At the HSE level, W2AuPd3 [Pmm2] shows a DOS within ~0.2 eV of EF of 0.405 states/eV per atom.
At the WC level, delafossite PdCoO2 [R-3m] shows a DOS within ~0.2 eV of EF of 0.174 states/eV per atom and a Fermi-surface average of vF of 4.964 10⁵ m/s.
At the HSE level, YScAu2Ge2 (yttrium scandium gold germanide) [P3m1] (-0.8% biaxial strain parallel to (0001)) (remark: doubtful: the average over energy may be far from the value at the Fermi level itself, and can even change the other way) shows a DOS within ~0.2 eV of EF of 0.256 states/eV per atom.
At the r²SCAN level, Ga2PSb [P3m1] (-1% axial strain in the [1-100] direction) shows a DOS within ~0.2 eV of EF of 0.023 states/eV per atom, a strain-induced change in total energy of 0.818 meV atom⁻¹ and an axial stress under uniaxial loading (tensile positive) of -1.092 GPa.
At the SCAN level, VPt [P4/mmm] (+4.5% biaxial strain in the (100) plane, other dimensions held) shows a DOS within ~0.2 eV of EF of 0.652 states/eV per atom, a Fermi-surface average of vF of 4.757 10⁵ m/s, a strain-induced change in total energy of 105.0 meV atom⁻¹ and an average in-plane stress (tensile positive) of 25.78 GPa.
According to LDA, Sr2Fe2OSe2F2 [I4/mmm] (at 4 GPa) has a DOS within ~0.2 eV of EF of 0.542 states/eV per atom, a spin polarization near EF of -46.46 % and a highest spin magnetic moment among all atomic sites of 3.390 μ_B.
At the GGA-PBEsol level, TiRhCuGa intermetallic [F-43m] (lattice fixed to that of TiRhCuSn) shows a DOS within ~0.2 eV of EF of 0.864 states/eV per atom, a Fermi-surface average of vF of 2.699 10⁵ m/s and a highest spin magnetic moment among all atomic sites of 0.000 μ_B.
According to TM, Rh2Co3Ni intermetallic [C2/m] (-1% axial strain in the [001] direction) has a DOS within ~0.2 eV of EF of 1.141 states/eV per atom, a spin polarization near EF of -39.35 % and a highest spin magnetic moment among all atomic sites of 1.914 μ_B.
According to GGA-PBEsol, Ga3Al2N3P2 [R3m] (on the lattice of Ga3Al2N3As2) has a DOS within ~0.2 eV of EF of 0.089 states/eV per atom.
At the vdW-DF3-opt2 level, WHf2S5Te [P3m1] shows a DOS within ~0.2 eV of EF of 0.521 states/eV per atom.
At the LDA level, Ti3CN2 [I4/mmm] shows a DOS within ~0.2 eV of EF of 0.339 states/eV per atom.
At the LDA level, PdNiIn [P4/nmm] (on the lattice of PdNiGe) shows a DOS within ~0.2 eV of EF of 0.519 states/eV per atom.
According to r2SCAN-L, InAl2NAs2 [Cm] (at 12 GPa) has a DOS within ~0.2 eV of EF of 0.070 states/eV per atom.
At the rVV10 level, PdNi4AlP (palladium nickel aluminum phosphide) [P4/mmm] shows a DOS within ~0.2 eV of EF of 0.209 states/eV per atom.
At the HSE level, Mo2PtNi intermetallic [I4/mmm] shows a DOS within ~0.2 eV of EF of 0.641 states/eV per atom and a Fermi-surface average of vF of 4.127 10⁵ m/s.
At the GGA-PBEsol level, YVB4 (yttrium vanadium boride) [P6/mmm] shows a DOS within ~0.2 eV of EF of 0.205 states/eV per atom, a modulus of rigidity (Hill average) of 222.4 GPa, a Hill Young's modulus EH of 501.5 GPa, a C11 of 546.3 GPa, a C12 of 46.72 GPa and a C13 of 103.7 GPa.
At the GGA-PBEsol level, Ti6SnSb2 (titanium tin antimonide) [P-62m] (remark: doubtful: the average over energy may be far from the value at the Fermi level itself, and can even change the other way) shows a DOS within ~0.2 eV of EF of 0.723 states/eV per atom.
According to optB88-vdW, Zr2MoRu intermetallic [Fm-3m] has a DOS within ~0.2 eV of EF of 1.083 states/eV per atom and a Fermi-surface average of vF of 4.486 10⁵ m/s.
According to r2SCAN+SOC, Zr2Mo3Ir [R-3m] (+4.5% shear strain between [11-20] and [1-100]) has a DOS within ~0.2 eV of EF of 0.710 states/eV per atom.
According to r²SCAN, L12 TaCo3 [Pm-3m] has a DOS within ~0.2 eV of EF of 0.690 states/eV per atom and a Fermi-surface average of vF of 3.000 10⁵ m/s.
According to GAM, LaN2 [C2/c] has a DOS within ~0.2 eV of EF of 0.659 states/eV per atom.
At the LDA level, Ta2ZrSi2C5 [P3m1] shows a DOS within ~0.2 eV of EF of 0.344 states/eV per atom.
At the r2SCAN+SOC level, ZrAg5Ga intermetallic [P4/mmm] (lattice fixed to that of ZrPd5Ga) shows a DOS within ~0.2 eV of EF of 0.840 states/eV per atom.
According to sX-LDA, ZrMoSe3Te [P3m1] (at a pressure of 4 GPa) has a DOS within ~0.2 eV of EF of 0.339 states/eV per atom.